PBEsol on r2SCAN+rVV10 geometries run on La-doped 180° (100) domain wall (La on the Hf site) in the polar orthorhombic Pca2_1 phase of Hf0.5Zr0.5O2, with the tetragonal pattern kept and the polar layers in register, cations ordered in planes that alternate along c, charge -1, defect at (0, 0, 0) of the non-polar parent's cell, one defect per 51 Å² of wall (remark: not checked against measurements; the fixed cell favours places midway through a step; uncorrected for its images' field, which can attract the wall) finished: defect binding energy at the domain wall, where positive values favor binding = 0.068 eV
r2SCAN on r2SCAN+rVV10 geometries run on Al_Hf–V_O pair at the 180° domain wall lying in the (100) plane of the polar o-phase (Pca2₁) of HfO2, with the tetragonal pattern reversed and the polar layers in register, charge +1, defect at (0, 0, 0) and (-0.25, -0.25, 0.25) of the non-polar parent's cell, 3-fold O site, one defect per 51 Å² of wall (remark: not checked against measurements; the wall slides freely from some places; uncorrected for its images' field, which can attract the wall) finished: defect binding energy at the domain wall, where positive values favor binding = 0.699 eV
r2SCAN on r2SCAN+rVV10 geometries run on Zn in place of Al at the 180° domain wall on (21-30) in wurtzite AlN, an IDB* with a kink every 2½ cells, whose step moves those kinks, charge -1, one defect per 82 Å² of wall (remark: not checked against measurements; uncorrected for its images' field, which can attract the wall) finished: defect binding energy at the domain wall, where positive values favor binding = 0.035 eV, abs(E_domain 1 − E_domain 2) of the defect = 0.000 eV
PBEsol on r2SCAN+rVV10 geometries run on O substituting for N at the 180° domain wall on (21-30) in wurtzite GaN, an IDB* with a kink every 2½ cells, whose step moves those kinks, charge +1, one defect per 87 Å² of wall (remark: not checked against measurements; uncorrected for its images' field, which can attract the wall) finished: defect binding energy at the domain wall, where positive values favor binding = 0.190 eV, abs(E_domain 1 − E_domain 2) of the defect = 0.000 eV
PBEsol on r2SCAN+rVV10 geometries run on proton bound to O at the 180° domain wall on (100) in tetragonal BaTiO3, with a and b clamped to SrTiO3, charge +1, defect at (0.5, 0.5, 0) of the non-polar parent's cell, one defect per 65 Å² of wall (remark: not checked against measurements; uncorrected for its images' field, which can attract the wall) finished: defect binding energy at the domain wall, where positive values favor binding = 0.030 eV, abs(E_domain 1 − E_domain 2) of the defect = 0.000 eV
PBEsol on r2SCAN+rVV10 geometries run on Sc substituting for Al at the 180° domain wall on (21-30) in wurtzite AlN, an IDB* with a kink every 2½ cells, whose step moves those kinks, charge 0, one defect per 82 Å² of wall (remark: not checked against measurements) finished: defect binding energy at the domain wall, where positive values favor binding = 0.085 eV, abs(E_domain 1 − E_domain 2) of the defect = 0.000 eV
r2SCAN+rVV10 run on H-doped 180° (100) domain wall (H on the O site) in the polar orthorhombic Pca2_1 phase of HfO2, with the tetragonal pattern reversed and the polar layers in register, charge +1, defect at (0.25, 0.75, 0.25) of the non-polar parent's cell, 3-fold O site, one defect per 51 Å² of wall (remark: not checked against measurements; the wall slides freely from some places; uncorrected for its images' field, which can attract the wall) finished: defect binding energy at the domain wall, where positive values favor binding = 0.411 eV
PBEsol on r2SCAN+rVV10 geometries run on Ti in place of Zr at the 180° domain wall on (010) in polar orthorhombic (Pca21) ZrO2, with the tetragonal pattern kept and the polar layers in register, charge 0, defect at (0, 0, 0) of the non-polar parent's cell, one defect per 54 Å² of wall (remark: not checked against measurements) finished: defect binding energy at the domain wall, where positive values favor binding = 0.135 eV, abs(E_domain 1 − E_domain 2) of the defect = 0.000 eV